First-principles data

Fe3Co2Pt3Ni4 (space group #6), neutral Pt vacancy (V(Pt)) (next to 3 Co, 4 Fe, 1 Ni and 4 Pt), cell size N_atoms = 24 by r²SCAN => electronic DOS in a window of about ±0.4 eV centered on the Fermi energy 0.611 states/eV per atom, DOS spin polarization near EF -50.56 %, total spin moment ms of the cell 33.92 Bohr magnetons, maximum spin magnetic moment on a single atom 3.235 Bohr magnetons